Calculated properties

compound  case  functional  C$_Q$(⁶⁹Ga) [MHz]  spin-up minus spin-down electron count in the atom's Voronoi cell [electrons]
wurtzite GaN  Cd–Mn defect pair ($\mathrm{Cd_{Ga}}$–$\mathrm{Mn_{Ga}}$), charge +1, spin 1, about Cs symmetry, nucleus: Ga with 4 N at 1.92 to 2.02 Å, 3.19 Å from the atom with the most spin, mean of 2 alike  r²SCAN on HSE06 geometries  22.5  0.009